{"compound": "La2Ni2S", "space_group": "R-3m, No. 166", "method": "DFT (r2SCAN)", "formation energy per atom [eV atom⁻¹]": -1.1}
{"compound": "SrCaNi2B2N2", "space_group": "P21/m, No. 11", "method": "r2SCAN+rVV10", "formation energy per atom [eV atom⁻¹]": -0.9}
{"compound": "Sc12Co2IrSnSi2", "space_group": "Immm", "method": "DFT (r2SCAN)", "formation energy per atom [eV atom⁻¹]": -0.6}
{"compound": "CaHf31C16N16", "space_group": "Cm, No. 8", "method": "DFT (r2SCAN)", "formation energy per atom [eV atom⁻¹]": -1.5}